First-principles data

- Ru (P6₃/mmc), interstitial H paired with Ti substituting for Ru, 96-site supercell, 4.28 Å apart, sharing 1 host neighbour, H beside 6 Ru: PBEsol on rescaled r2SCAN geometries (remark: not checked against measurements) binding energy (positive if they attract) -0.006 eV
- diamond (C), Si_{C}–Vac_{C}, charge -1, spin 1/2, about C2h symmetry, nucleus: C with 4 C at 1.54 to 1.56 Å, 2.49 Å from the atom with the most spin, mean of 4 alike: r2SCAN on HSE06 geometries net spin on the atom (in its Voronoi cell) 0.011 electrons
- bare Cu2O(111), Si atom (in H8NSi3; bonded to 2 H and N, and to O of the surface) of reacted trisilylamine (split into H8NSi3 (on Cu and O) and H (on Cu)), coverage 0.81 per nm²: r2SCAN ΔSCF on r2SCAN+rVV10 geometries (remark: its lab check passed, but had no case like this; another termination may be more stable; the surface is metastable, as it has a lower form; other products may be lower) core-level Si 2p3/2 binding energy (from the vacuum level of the adsorbate-free surface, calibrated to one measured line) 106.73 eV
- NTa₂ (P3̄m1), free-standing (101̄0) slab, 1.78 nm thick,, 20 atomic layers, both faces Ta-terminated and cut 0.89 Å above the next Ta layer, 300 K, current along [1-210]: PBEsol on rescaled r2SCAN geometries (remark: not checked against measurements; functionals differ widely on its moments) ballistic conductance per width (Fermi level shifted by -0.2 eV) 12.3 G₀/nm, ballistic conductance per width (Fermi level shifted by -0.1 eV) 12.6 G₀/nm, ballistic conductance per width (Fermi level shifted by +0.1 eV) 13.4 G₀/nm, ballistic conductance per width (Fermi level shifted by +0.2 eV) 13.8 G₀/nm
- bare C54-TiSi2(001), C atom (bonded to H, N and 2 C; one of 2 alike) of intact adsorbed SiH3(NiPr2), coverage 0.64 per nm²: r2SCAN ΔSCF on r2SCAN+rVV10 geometries (remark: not checked against measurements; the thin slab distorts; the surface is metastable, as it has a lower form; a bond of the surface opens; the hole is probably overscreened in this small cell; a charge-transfer final state, so the main line may lie higher) core-level C 1s binding-energy shift (relative to C bonded to H, N and 2 C in gaseous SiH3(NiPr2), after adding the adsorbate-free surface's work function) -1.45 eV, final-state (screening) part of the C 1s shift (relative to C bonded to H, N and 2 C in gaseous SiH3(NiPr2), after adding the adsorbate-free surface's work function) -1.46 eV
- AlNTi₂ (P6₃/mmc), Nbᵢ defect: optB86b-vdW on r2SCAN geometries (remark: not checked against measurements; it pushes an atom of Al off its site) solution energy (against bulk Nb) 3.29 eV
- monoclinic Ga₂O₃, P_{O} defect, on the O site with 3 Ga neighbours at a mean 1.91 Å, net spin 1 μB at charge 0 and 0 μB at charge -1: HSE06 + one-dimensional multiphonon theory (remark: one charge is never the lowest (negative U); depends on where the coupling is taken; such values missed their lab check badly, and real capture can be far faster) direct multiphonon capture cross-section at 300 K (electron capture at charge 0) 1.8e-15 cm², direct multiphonon capture cross-section at 150 K (electron capture at charge 0) 2.2e-15 cm², direct multiphonon capture cross-section at 450 K (electron capture at charge 0) 1.6e-15 cm², direct multiphonon capture coefficient at 300 K (electron capture at charge 0) 4.1e-08 cm³/s, activation energy of the capture cross-section near 300 K (electron capture at charge 0) -0.01 eV
- clean rutile TiO₂(110), ordered monolayer of the thiol C7H8S (R-SH → RS* + H*, R = benzyl, H* on a surface anion), 2.61 molecules per nm², 1 per cell: r2SCAN+rVV10 on rev-vdW-DF2 geometries (remark: not checked against measurements; sensitive to the slab's thickness) reaction energy per molecule (from the uncoated surface and the gas, negative if favourable) -1.29 eV